DFT results

BaCuCl (P4/nmm) / DFT (r2SCAN) / static k value 14.3
tetragonal bismuth(III) oxyiodide (P4/nmm) / r²SCAN+rVV10 / static k value 54.8
V4MoO13 (P1) / DFT (r2SCAN) / static k value 20.1
PbSb2O6-type calcium metaantimonate (P-31m) / DFT (r2SCAN) / static k value 8.9
Li2MoO4 (Pmn21) / r²SCAN+rVV10 / static k value 5.1; vs measured: Li2MoO4 (R-3): static permittivity = 5.61 (ceramic, microwave, cold sintered, 95.7% dense)
rubidium potassium palladium telluride RbKPdTe2 (Imm2) / r²SCAN+rVV10 / static k value 10.0
potassium beryllium fluoride KBe2F5 (P321) / r²SCAN+rVV10 / static k value 4.8
CsKNb2O6 (R3m) / DFT (r2SCAN) / static k value 16.6
cesium niobium molybdenum oxide CsNbMoO6 (P4_1) / DFT (r2SCAN) / static k value 115.3
rubidium scandium telluride RbScTe4 (P4/nbm) / r²SCAN+rVV10 / static k value 14.6
sodium tin bromide NaSn2Br5 (C2/c) / r²SCAN+rVV10 / static k value 41.1
ZrV2O6F2 (P-3m1) / DFT (r2SCAN) / static k value 12.7
lead bismuth tantalum oxide PbBi2Ta2O9 (Fmm2) / DFT (r2SCAN) / static k value 72.9; vs measured: PbBi2Ta2O9 (Cmc21): static permittivity = 180 (ceramic, 298 K, small-signal, approximate)
calcium pyrovanadate (C2/m) / DFT (r2SCAN) / static k value 8.9
Ba3Zr2Se3S4 (I4/mmm) / r²SCAN+rVV10 / static k value 45.9
strontium dibromide (Pca2_1) / DFT (r2SCAN) / static k value 7.5
diboron trioxide-II / DFT (r2SCAN) / static k value 6.2; vs measured: B2O3 (amorphous): static permittivity = 3.2 (trace sodium oxide impurity)
KScH2O (P4/mmm) / DFT (r2SCAN) / static k value 15.2
lithium silver bismuth bromide Li2AgBiBr6 (C2) / r²SCAN+rVV10 / static k value 11.7
α-lithium aluminium oxide (R-3m) / DFT (r2SCAN) / static k value 11.0
TaNS (R-3m) / DFT (r2SCAN) / static k value 22.8
barium magnesium antimonide BaMg2Sb2 (P-3m1) / DFT (r2SCAN) / static k value 14.5
orthorhombic dicalcium germanide / DFT (r2SCAN) / static k value 24.6
Cs2PbB2O5 (C2) / DFT (r2SCAN) / static k value 10.5